DFT results

When O3 adsorbed on bare Ni(100) (coverage 1.04 per nm², reacted: split into 3 × O (on Ni), 2 O-O bonds opened) is calculated with rev-vdW-DF2 (remark: the same calculation in r2SCAN+rVV10 missed its lab check; other products may be lower), the ΔE_ads, reactive, from the gas phase (exothermic < 0) is -8.70 eV.
When dicobalt hexacarbonyl tert-butylacetylene adsorbed on bare GaN(10-10) (coverage 0.55 per nm², reacted: 1 of its Co on 1 Ga, 2 of its C on 1 N, 3 of its O on 1 Ga, rearranged, and in the adsorbate 1 C-C and 1 Co-C bonds formed) is calculated with ωB97M-V//r2SCAN+rVV10 (remark: not checked against measurements; other products may be lower), the ΔE_ads, reactive, from the gas phase (exothermic < 0) is -4.89 eV.
When CoCp(CO)2 adsorbed on W(110), with half a layer of O in threefold hollows (2×1) (coverage 0.88 per nm², reacted: split into CoC6H5O (on W) and CO (on W), 1 Co-C bond opened) is calculated with rev-vdW-DF2 (remark: not checked against measurements; other products may be lower), the ΔE_ads, reactive, from the gas phase (exothermic < 0) is -1.81 eV.
When HBr adsorbed on bare Ge(111), with adatoms and rest atoms (2×2) (coverage 0.60 per nm², reacted: split into Br (on Ge) and H (on Ge), 1 Br-H bond opened) is calculated with rev-vdW-DF2//r2SCAN+rVV10 (remark: the same calculation in r2SCAN+rVV10 missed its lab check; other products may be lower), the ΔE_ads, reactive, from the gas phase (exothermic < 0) is -1.60 eV.
When CF₂ on clean Ru(101̄0) (coverage 1.09 per nm², reacted: split into CF (on Ru) and F (on Ru), 1 C-F bond opened) is calculated with r2SCAN+rVV10 (remark: this method missed its lab check; other products may be lower), the ΔE_ads, reactive, from the gas phase (exothermic < 0) is -4.49 eV.
When InMe3 adsorbed on bare monoclinic WO3(001) (coverage 0.92 per nm², reacted: split into InC2H6 (on O) and CH3 (on O), 1 In-C bond opened) is calculated with RPBE-D3//r2SCAN+rVV10 (remark: not checked against measurements; electrons probably enter the slab's conduction band, so it's sensitive to the cell and method; other products may be lower), the ΔE_ads, reactive, from the gas phase (exothermic < 0) is -1.52 eV.
When SiHCl₃ over fluorinated c-In₂O₃(111) (bixbyite, 3.4 F_br per nm²) (coverage 0.56 per nm², reacted: split into SiCl3 (on O) and H (on F and O), 1 Si-H bond opened) is calculated with rev-vdW-DF2//r2SCAN+rVV10 (remark: not checked against measurements; electrons probably enter the slab's conduction band, so it's sensitive to the cell and method; other products may be lower), the ΔE_ads, reactive, from the gas phase (exothermic < 0) is -1.94 eV.
When BF₃ on pristine rutile-type SnO₂(110) (coverage 0.78 per nm², reacted: split into BF2 (on O and Sn) and F (on Sn), 1 B-F bond opened) is calculated with r2SCAN+rVV10 (remark: not checked against measurements; depends on the slab's thickness; other products may be lower), the ΔE_ads, reactive, from the gas phase (exothermic < 0) is -2.27 eV.